Calculated properties

Sc4InAlN2 in No. 187 by r2SCAN -> plasma frequency 4.08 eV, rms Fermi velocity 4.56 ×10⁵ m/s, resistivity times mean free path 14.3 ×10⁻¹⁶ Ω m², lowest plasma frequency 1.22 eV, highest plasma frequency 4.92 eV, resistivity times mean free path along best axis 9.91 ×10⁻¹⁶ Ω m²
TaRh3Zn2 in No. 65 by r2SCAN -> plasma frequency 2.57 eV, rms Fermi velocity 3.51 ×10⁵ m/s, resistivity times mean free path 29.8 ×10⁻¹⁶ Ω m², lowest plasma frequency 2.26 eV, highest plasma frequency 2.74 eV, resistivity times mean free path along best axis 26.7 ×10⁻¹⁶ Ω m²
Y2Cu3ZnAl4 in No. 115 by r2SCAN -> plasma frequency 5.50 eV, rms Fermi velocity 7.02 ×10⁵ m/s, resistivity times mean free path 12.0 ×10⁻¹⁶ Ω m², lowest plasma frequency 4.96 eV, highest plasma frequency 5.75 eV, resistivity times mean free path along best axis 11.0 ×10⁻¹⁶ Ω m²
Sr3Mg4In4 in Immm by r2SCAN -> plasma frequency 3.22 eV, rms Fermi velocity 4.46 ×10⁵ m/s, resistivity times mean free path 22.6 ×10⁻¹⁶ Ω m², lowest plasma frequency 2.73 eV, highest plasma frequency 3.93 eV, resistivity times mean free path along best axis 15.5 ×10⁻¹⁶ Ω m²
W4Mo5 in No. 139 by r2SCAN -> plasma frequency 7.41 eV, rms Fermi velocity 8.48 ×10⁵ m/s, resistivity times mean free path 8.11 ×10⁻¹⁶ Ω m², lowest plasma frequency 7.27 eV, highest plasma frequency 7.68 eV, resistivity times mean free path along best axis 7.54 ×10⁻¹⁶ Ω m²
Pt4GaSi3 in Pm by r2SCAN -> plasma frequency 4.48 eV, rms Fermi velocity 7.60 ×10⁵ m/s, resistivity times mean free path 19.4 ×10⁻¹⁶ Ω m², lowest plasma frequency 3.94 eV, highest plasma frequency 5.05 eV, resistivity times mean free path along best axis 16.4 ×10⁻¹⁶ Ω m²
BaLa2VN4 in Cmcm by r2SCAN -> plasma frequency 2.38 eV, rms Fermi velocity 3.14 ×10⁵ m/s, resistivity times mean free path 28.6 ×10⁻¹⁶ Ω m², lowest plasma frequency 1.99 eV, highest plasma frequency 2.92 eV, resistivity times mean free path along best axis 18.5 ×10⁻¹⁶ Ω m²
VRhPtZn in No. 99 by r2SCAN -> plasma frequency 4.12 eV, rms Fermi velocity 4.85 ×10⁵ m/s, resistivity times mean free path 15.4 ×10⁻¹⁶ Ω m², lowest plasma frequency 3.23 eV, highest plasma frequency 4.50 eV, resistivity times mean free path along best axis 12.8 ×10⁻¹⁶ Ω m²
YMg2Sn2 in No. 63 by r2SCAN -> plasma frequency 4.34 eV, rms Fermi velocity 7.87 ×10⁵ m/s, resistivity times mean free path 21.5 ×10⁻¹⁶ Ω m², lowest plasma frequency 3.45 eV, highest plasma frequency 4.86 eV, resistivity times mean free path along best axis 18.0 ×10⁻¹⁶ Ω m²
LaGa3 in No. 194 by r2SCAN -> plasma frequency 3.88 eV, rms Fermi velocity 6.52 ×10⁵ m/s, resistivity times mean free path 22.7 ×10⁻¹⁶ Ω m², lowest plasma frequency 2.89 eV, highest plasma frequency 5.34 eV, resistivity times mean free path along best axis 12.8 ×10⁻¹⁶ Ω m²
La4NiAl in No. 11 by r2SCAN -> plasma frequency 2.24 eV, rms Fermi velocity 2.42 ×10⁵ m/s, resistivity times mean free path 25.9 ×10⁻¹⁶ Ω m², lowest plasma frequency 1.85 eV, highest plasma frequency 2.52 eV, resistivity times mean free path along best axis 21.6 ×10⁻¹⁶ Ω m²
Sr3In4Al2 in No. 8 by r2SCAN -> plasma frequency 2.56 eV, rms Fermi velocity 5.29 ×10⁵ m/s, resistivity times mean free path 42.5 ×10⁻¹⁶ Ω m², lowest plasma frequency 2.00 eV, highest plasma frequency 3.05 eV, resistivity times mean free path along best axis 32.3 ×10⁻¹⁶ Ω m²